Computed values

Compound & Symmetry & Case & Functional & Remark & Result \\
\hline
bixbyite Dy2O3 & - & Ti(Dy) defect, on the 8a site with 6 O neighbours at a mean 2.28 Å, with the pure elements as reservoirs & r2SCAN with HSE06 band edges & the guest's 4f shell is frozen; not checked against measurements & formation energy with Fermi level in mid gap 1.07 eV \\
the transition state of the gas-phase protolysis Ti(NH2)2Cl2 + NH3 → Ti(NH2)3Cl + HCl & - & singlet path & ωB97X-D3(BJ) & - & magnitude of the imaginary frequency 53 cm-1; total Hirshfeld charge on the first reactant's atoms -0.04 e \\
wurtzite-type AlN with magnesium substituted on 8.33% and hafnium on 8.33% of the cation sites & - & (0001) film at +3% biaxial strain, one quasi-random Al40Mg4Hf4N48 cell, uniform polarization reversal through the layered hexagonal structure & HSE06 on r2SCAN+rVV10 geometries & - & calculated band gap (at the transition state) 3.19 eV \\
gallium nitride GaN & - & Mg(Ga)–V(N) center, net spin 0 μB at charge +2 and 1 μB at charge +1 & DD-r2SCAN & one charge is never the lowest (negative U); such barriers missed their lab check, and real ones can be far lower & classical capture barrier from the configuration-coordinate curves (electron capture at charge +2) 0.75 eV; Marcus capture barrier (electron capture at charge +2) 0.79 eV; classical capture barrier from the configuration-coordinate curves (hole capture at charge +1) 0.01 eV; Marcus capture barrier (hole capture at charge +1) 0.00 eV \\
amorphous In-Ga-Zn-O (In:Ga:Zn = 2:1:1) & - & O atom (bonded to 2 In and 1 Ga; 3.21 Å from the defect) at interstitial H (charge -1; as H on metal; nearest metals In at 1.8 Å, In at 2.7 Å, Zn at 2.8 Å, Zn at 2.9 Å and Zn at 3.5 Å) & DFT (r2SCAN) & such values missed their lab check; a learned potential made the glass; usually not the lowest form at this charge & quadrupole coupling C_Q of ¹⁷O 5.43 MHz; field-gradient asymmetry η 0.75 \\
clean (111) surface of iridium & - & band of the umbrella of CH3 bonded to O (one mode per cell) at the reacting site before the step OMe* + H* → MeOH (earlier: MeOH dissociates at a bond to H), 1.0 nm² cell & r2SCAN+rVV10 & such values missed their lab check in r2SCAN+rVV10 & harmonic wavenumber 1416 cm-1 \\
amorphous SiO2 slab with an areal density of 4.1 OH per nm² & - & etch step (*O)3SiF + HF(g) → (*O)2SiF2 + *OH (HF breaking the Si-O back bond), at a site where one Si atom starts bonded to F at 1.58, O at 1.60, O at 1.61, O at 1.63 Å, 1.45 nm² cell & transition-state theory on ωB97M-V//r2SCAN+rVV10 & r2SCAN+rVV10 missed its lab check on barriers; one patch of a glass that a learned potential made; one site of one small amorphous model; the reference surface relaxed to a lower form; the surface is metastable, as it has a lower form & log10 of the rate constant of crossing the barrier in s⁻¹ (from the adsorbed state, 25 °C) -10.1; log10 of the rate constant of crossing the barrier in s⁻¹ (from the adsorbed state, 250 °C) -0.3; log10 of the rate constant of crossing the barrier in s⁻¹ (from the adsorbed state, 600 °C) 4.9 \\
wurtzite Al0.67Sc0.33N(0001) thin-film capacitor with its top and bottom Mo(110) electrodes shorted together & - & 8 cation planes thick, ordered alloy with zigzag chains of the rarer cation, bcc Mo strained to fit the film, abrupt single-domain model, with 1 N removed and 1 O added for each outermost cation at its top interface, at the bottom electrode & PBEsol on r2SCAN+rVV10 geometries & the same calculation in r2SCAN+rVV10 missed its lab check; includes any change in the interface's bonding & change in the electron barrier on polarization switching (pointing away from the electrode minus toward it) -0.56 eV \\
amorphous In-Zn oxide (In:Zn = 1:3) & - & O atom (bonded to 1 In and 3 Zn; 2.45 Å from the defect) at an O vacancy with one H 3.0 Å away (charge -1; as H on metal; the missing O was bonded to 1 In and 3 Zn; the metals nearest to the vacant site are Zn at 1.4 Å, Zn at 1.5 Å, In at 2.1 Å, Zn at 2.5 Å and Zn at 3.2 Å) & DFT (r2SCAN) & such values missed their lab check; a learned potential made the glass; it may ionize in a larger cell; metals trap two of the electrons, and in HSE06 such forms are almost never as stable as charge +1 & quadrupole coupling C_Q of ¹⁷O -3.03 MHz; field-gradient asymmetry η 0.85 \\
RuAl & Pm-3m & N-N pair (interstitial N), CsCl type structure, 108-site supercell & RPBE on rescaled r2SCAN geometries & not checked against measurements & binding energy (of the most stable configuration found, positive if they attract) -0.047 eV \\
Ge dangling bond with three Ge back-bonds in the near-interface region of Ge(001) covered by HfO2 & - & 0.7 Å into the Ge from interface 2, the lower (001) face of Ge against HfO2, total charge 0, reaction: Ge-H + HF → Ge-F + H2 & r2SCAN+rVV10 & one path at one site in one model; an end point may not be fully relaxed; the path dips below its start; not checked against measurements & reaction energy (final less initial state) 0.25 eV \\
amorphous gallium zinc oxide with an atomic Ga:Zn ratio of 1:1 & - & H atom (of a hydroxyl; nearest O at 0.993 and 1.69 Å; its O has Zn at 1.91 Å (which has 4 O), Zn at 1.99 Å (4 O), Ga at 2.35 Å (5 O)) at interstitial H (charge +1; as a hydroxyl; nearest metals Zn at 2.2 Å, Zn at 2.5 Å, Ga at 2.7 Å, Zn at 2.7 Å and Ga at 2.8 Å) & LAK on r2SCAN geometries & such values missed their lab check, which had only other elements; a learned potential made the glass; includes a lasting rearrangement of the glass & quadrupole coupling C_Q of ²H 0.208 MHz; field-gradient asymmetry η 0.08 \\